Simulation summary

When CuIn₃P₂Te₂ (P4̄m2) is calculated with r²SCAN+rVV10, the root-mean-square displacement of copper along the c axis at 298 K is 0.141 Å, the rms vibrational amplitude of copper in a direction perpendicular to c at 298 K is 0.132 Å, the root-mean-square displacement of indium along the c axis at 298 K is 0.112 Å, the rms vibrational amplitude of indium in a direction perpendicular to c at 298 K is 0.110 Å, the root-mean-square displacement of phosphorus along the c axis at 298 K is 0.109 Å and the rms vibrational amplitude of phosphorus in a direction perpendicular to c at 298 K is 0.102 Å.
We ran r²SCAN+rVV10 shifted to the HSE06 gap on C13H13FN2O3 (P-1) and found that its Abbe number is 9.3.
When the Mn-Ru-Pt compound Mn₆RuPt (P4/mmm) is calculated with r2SCAN meta-GGA, the zz component of the Ru electric-field-gradient tensor in its principal axis system is 0.44 ×10²¹ V/m², the η of the EFG at Ru is 0.45, the Ru quadrupolar coupling constant CQ (absolute value) is 4.91 MHz, the highest Ru NQR frequency is 1.42 MHz, the zz component of the Pt electric-field-gradient tensor in its principal axis system is -7.16 ×10²¹ V/m² and the η of the EFG at Pt is 0.40.
When the Ni-Pt-Zn compound Ni₁₄PtZn (Amm2) is calculated with r2SCAN meta-GGA, the zz component of the Pt electric-field-gradient tensor in its principal axis system is -2.51 ×10²¹ V/m², the η of the EFG at Pt is 0.19 and the η of the EFG at Zn is 0.16.
We ran r2SCAN meta-GGA on the silver mercury oxide Ag₂HgO₂ (P4₃2₁2) and found that its zz component of the Hg electric-field-gradient tensor in its principal axis system is -49.1 ×10²¹ V/m², its η of the EFG at Hg is 0.27, its Hg quadrupolar coupling constant CQ (absolute value) is 459 MHz and its highest Hg NQR frequency is 232 MHz.
We ran r2SCAN meta-GGA on the Ni-Ir-In compound NiIrIn₂ (P4/mmm) and found that its zz component of the Ir electric-field-gradient tensor in its principal axis system is 5.61 ×10²¹ V/m² and its η of the EFG at Ir is 0.00.
We ran r2SCAN meta-GGA on the 193Ir Mössbauer spectrum of Ca3Ir2B (C2/c) and found that its quadrupolar splitting for Ir is -5.04 mm/s, its zz component of the Ir electric-field-gradient tensor in its principal axis system is -32.1 ×10²¹ V/m² and its η of the EFG at Ir is 0.34.
We ran r²SCAN + spin-orbit coupling on the francium chromium selenide FrCr₃Se₃ (P6₃/m) and found that its mL(Cr) with spins along the c direction is -0.002 μ_B, its mL(Se) with spins along the c direction is 0.004 μ_B and its orbital contribution to the Cr magnetic moment with spins oriented along the a axis is 0.000 μ_B.
We ran HSE06 hybrid DFT on Y on Ge's site next to Y on Ge's site in alpha-quartz GeO2 (P3121) (remark: Y_Ge can rearrange into a lower defect; the host may rearrange around Y_Ge(+2); a lower state of Y_Ge(+2) may be missing) and found that its Eb (energy released on pairing) for Fermi level at the host's own trapped hole's level is -0.49 eV.
We ran r²SCAN+rVV10 on the mercury palladium chloride HgPdCl₆ (P3̄1c) and found that its zz component of the Hg electric-field-gradient tensor in its principal axis system is 8.68 ×10²¹ V/m², its η of the EFG at Hg is 0.00, its Hg quadrupolar coupling constant CQ (absolute value) is 81.2 MHz and its highest Hg NQR frequency is 40.6 MHz.
We ran r²SCAN+rVV10 with HSE06 band edges on chalcopyrite AgAlTe₂(101) on a rhombohedral GeSb₂Te₄(0001) substrate (remark: this method missed its lab check) and found that its electron barrier from GeSb₂Te₄ into AgAlTe₂ is 1.28 eV.
We ran r²SCAN + spin-orbit coupling on the chromium rhodium bromide CrRhBr₆ (C2) and found that its orbital magnetic moment of chromium with spins along [0.30 0 1] is 0.015 μ_B and its orbital magnetic moment of rhodium with spins along [0.30 0 1] is 0.003 μ_B.
We ran HSE06 + spin-orbit coupling on holes in the valence band of sodium copper phosphide Na₂CuP (Cmcm) and found that its thermoelectric power at 900 K and a carrier density of 1e+18 cm⁻³ is 672 μV/K, its thermoelectric power at 900 K and a carrier density of 1e+19 cm⁻³ is 476 μV/K, its thermoelectric power at 900 K and a carrier density of 1e+20 cm⁻³ is 291 μV/K and its thermoelectric power at 900 K and a carrier density of 1e+21 cm⁻³ is 147 μV/K.
When the sodium copper selenide NaCuSe₂ (Pnnm) is calculated with r²SCAN shifted to the HSE06 gap, the refractive index at a wavelength of 589 nm is 3.32.
We ran r²SCAN+U with HSE06's shift on melt-quenched amorphous Si₀.₆₅Ca₀.₁₉La₀.₁₆OxNy (N/(N+O) = 0.38) (remark: a learned potential made the glass) and found that its calculated Tauc-plot optical bandgap is 4.847 eV and its refractive index (633 nm) is 1.837.
We ran r²SCAN+rVV10 with HSE06 band edges on cubic perovskite RbGeI₃(100) on a trigonal BaZnO₂(011̄2) substrate and found that its hole barrier from RbGeI₃ into BaZnO₂ is 3.71 eV and its electron barrier from BaZnO₂ into RbGeI₃ is 0.09 eV.
We ran r²SCAN + spin-orbit coupling on the Sc-Co-In compound Sc₄Co₃In (P4/mmm) and found that its mL(In) with spins along the c direction is -0.003 μ_B and its orbital contribution to the In magnetic moment with spins oriented along the a axis is -0.002 μ_B.
When the Au(111)/rock salt-structured KBr(001) interface is calculated with r²SCAN+rVV10, the interlayer distance at the interface is 3.14 Å.
We ran r2SCAN meta-GGA on a neutral vacancy on the Al sublattice in Au-Ti-Al compound Au₂TiAl (Fm3̄m) (under aluminum-rich conditions) and found that its energy of formation with atoms fixed at their unrelaxed positions is 1.52 eV.
We ran r²SCAN+rVV10 on cuprite Cu₂O(110) with a cubic Laves phase YPt₂(110) overlayer (remark: this method failed a lab check: work of separation) and found that its ideal work of separation is 3.33 J/m².
We ran HSE06 hybrid DFT on Br on the Se site in chalcopyrite CuBSe₂ (I4̄2d) and found that its (+/0) charge transition level above the VBM is 1.16 eV, its (+/0) charge transition level below the CBM is 1.23 eV, its (0/-) charge transition level above the VBM is 1.85 eV and its (0/-) charge transition level below the CBM is 0.54 eV.
We ran r²SCAN with HSE06 band edges on a native F interstitial in Y(SeO₃)F (P2₁/m) (under the most favorable growth conditions for the defect) and found that its defect formation energy with EF halfway between the VBM and CBM is 0.05 eV.
When eskolaite (Cr₂O₃) is calculated with r²SCAN + spin-orbit coupling, the MAE density is 0.025 MJ/m³ and the magnetocrystalline anisotropy (MCA) is 0.0038 meV per magnetic atom.
When the magnesium nickel iridium germanide Mg₂NiIr₃Ge₄ (P4̄m2) is calculated with r2SCAN meta-GGA, the Ni quadrupolar coupling constant CQ (absolute value) is 0.612 MHz and the highest Ni NQR frequency is 0.306 MHz.
We ran r2SCAN meta-GGA on the Ru-Ir-Ga compound Ru₂IrGa₄ (I4/mmm) and found that its Ir quadrupolar coupling constant CQ (absolute value) is 327 MHz and its highest Ir NQR frequency is 163 MHz.
We ran HSE06 hybrid DFT on K on the Zn site in zinc indium gallium oxide ZnInGaO₄ (R3m) and found that its (0/-) charge transition level above the VBM is 0.71 eV and its (0/-) charge transition level below the CBM is 2.32 eV.
We ran HSE06 hybrid DFT on a native Mg interstitial in ordered Mg₀.₈Zn₀.₂O (C2/m) (remark: further charges may be stable) and found that its (2+/+) charge transition level above the VBM is 3.78 eV, its (2+/+) charge transition level below the CBM is 1.61 eV, its (+/0) charge transition level above the VBM is 4.35 eV and its (+/0) charge transition level below the CBM is 1.05 eV.
We ran r²SCAN+rVV10 on the Ba-Rh-Au compound Ba₈RhAu₂ (C2/m) and found that its total magnetic moment per atom is 0.00 μB/atom.
When α-OsP₄ (P2₁/c) is calculated with r2SCAN meta-GGA, the zz component of the Os electric-field-gradient tensor in its principal axis system is 27.9 ×10²¹ V/m², the η of the EFG at Os is 0.44, the Os quadrupolar coupling constant CQ (absolute value) is 580 MHz and the highest Os NQR frequency is 299 MHz.
Measurements on Eu (bcc, Im-3m) find a Néel temperature of 91 K (helical antiferromagnet) and a Curie-Weiss temperature of 100 K (polycrystal or directional average). We ran r²SCAN+U on Eu (Cmme) and found that its Néel temperature TN is 414 K, its T_MFA is 512 K, its θCW is 258 K, its magnon bandwidth is 52 meV, its highest magnon speed is 8.6 km/s and its spin-wave velocity along the slowest direction is 7.1 km/s.
We ran r2SCAN meta-GGA on the La-Ir-Ag-Zn compound La₂IrAgZn₄ (Amm2) and found that its zz component of the Ir electric-field-gradient tensor in its principal axis system is 38.4 ×10²¹ V/m², its η of the EFG at Ir is 0.22, its Ir quadrupolar coupling constant CQ (absolute value) is 757 MHz and its highest Ir NQR frequency is 382 MHz.
We ran r2SCAN meta-GGA on the Cr-Pd-Pt compound Cr₂Pd₆Pt (Fmmm) and found that its zz component of the Pt electric-field-gradient tensor in its principal axis system is -2.51 ×10²¹ V/m² and its η of the EFG at Pt is 0.46.